NiCu2Zn3 (space group P-3m1), neutral missing Zn atom (next to 5 Cu and 3 Ni), 36-atom cell
functional: PBEsol
density of states N(E) averaged over approximately E_F ± 0.4 eV: 0.372 states/eV per atom

MoMn2B4 (space group Immm), neutral B-on-Mn antisite defect, 35-atom cell
functional: BEEF-vdW
density of states N(E) averaged over approximately E_F ± 0.4 eV: 0.420 states/eV per atom
near-E_F spin polarization: -21.17 %
net μ_spin per cell: 14.05 Bohr magnetons
maximum local spin moment: 1.955 Bohr magnetons